formula  space group  case  method  remark  surface energy [J/m²]
MgRu2Sn2(100)  P4/mbm  film thickness 7.4 Å  r2SCAN  -  1.86
Al3InSb4(010)  Cm  film thickness 4.4 Å  PET-OMat-S (machine-learned potential)  -  0.41
LaNiGe3  I4mm  (100) surface, 8.7 Å film  HSE06  doubtful: it includes the strain energy of another functional's geometry  0.86
caesium calcium bromide(100)  Cmcm  film thickness 6.4 Å  vdW-DF3-opt1  doubtful: it includes the strain energy of another functional's geometry  0.39
CrTi2Zn(110)  P4/mmm  film thickness 8.7 Å  r2SCAN  -  2.29
Cs2Sb  Pnma  (110) surface, 8.8 Å film  PBEsol  -  0.25
CoFe2Mn2(10-11)  R-3m  film thickness 6.3 Å  MEAM (force field)  -  1.98
Hf2NbCN2  I4mm  (100) surface, 9.5 Å film  HSEsol  doubtful: it includes the strain energy of another functional's geometry  3.23